{"formula": "clean (0001)-oriented α-Al2O3 surface", "case": "Si atom (in Br3Si; bonded to 3 Br, and to 3 O and Al of the surface) of reacted SiBr4 (split into Br3Si (on Al and O) and Br (on Al)), surface coverage 0.73 nm⁻²", "xc": "r2SCAN+rVV10", "remark": "other products may be lower", "shortest bond length Si-Br [Å]": 2.48, "longest bond length Si-Br [Å]": 2.50, "shortest bond length Si-O (to the surface) [Å]": 1.75, "longest bond length Si-O (to the surface) [Å]": 1.76, "bond length Si-Al (to the surface) [Å]": 2.42, "height above the adsorbate-free surface's top heavy atom [Å]": 1.2}
{"formula": "bare, unpassivated NiSi(010) (space group No. 62, Pnma setting, b shortest)", "case": "Si atom (in Br3Si; bonded to 3 Br, and to Si of the surface) of reacted SiBr4 (split into Br3Si (on Ni and Si) and Br (on Si)), surface coverage 0.89 nm⁻²", "xc": "r2SCAN+rVV10", "remark": "the thin slab distorts; the surface is metastable, as it has a lower form; other products may be lower", "shortest bond length Si-Br [Å]": 2.21, "longest bond length Si-Br [Å]": 2.32, "bond length Si-Si (to the surface) [Å]": 2.33, "height above the adsorbate-free surface's top heavy atom [Å]": 2.4}